At the HSE06 level, TaW4Mo4 (I4/mmm) shows a calculated E_gap of 0.0 eV. At the PBEsol+DMFT level, Sr2Rh2GeSi (P4mm) shows a calculated E_gap of 0.0 eV. According to PBEsol, Ba2YInAg2S2Se4 (C2/m) (+1.5% uniaxial strain along [100], other dimensions held) has a calculated E_gap of 0.5 eV. According to PBEsol, Ga6AlAsSb6 (R3m) (at 4 GPa) has a calculated E_gap of 0.0 eV.